Computed values

We ran r2SCAN+rVV10//rev-vdW-DF2 on the reaction RuCp2* + O* → Ru(cyclo[CCHCHCHCH])(Cp)* + OH* on Ru(0001) precovered with 10.1 O per nm² (1.59 nm² cell) (remark: the same calculation in rev-vdW-DF2 missed its lab check on clean surfaces' barriers; the clean surface was searched harder than the layer; it binds differently on the clean surface; the clean surface's cell may differ in width) and found that its ΔΔE_TS (covered − clean, each vs. gas phase) is 1.49 eV.
When the reaction Mo(CH2CHCH2)Cp(CO)2* → MoCp(CO)2* + CH2CHCH2* on Mo(110) precovered with 1.1 (Cp) per nm² (1.75 nm² cell) is calculated with RPBE//rev-vdW-DF2 (remark: the saddle has no imaginary mode on a rigid slab; the clean surface's value is doubtful), the ΔΔE_TS (covered − clean, each vs. gas phase) is 0.07 eV.
When the reaction RhCp(CO)2* + O* → Rh(CO)2* + cyclo[CH(O)CHCHCHCH]* on Rh(111) precovered with 10.2 O per nm² (1.57 nm² cell) is calculated with rev-vdW-DF2 (remark: this method missed its lab check on clean surfaces' barriers; the barrier may be far too high, as the path may not begin at the reactant's lowest pose; the layer rearranges into a higher form than its reference, and a lower one may exist; the barrier may be too low, as DFT didn't follow the whole path; only an estimate, as no saddle converged; the clean surface's cell may differ in width; the clean surface's value is doubtful), the ΔΔE_TS (covered − clean, each vs. gas phase) is 3.03 eV.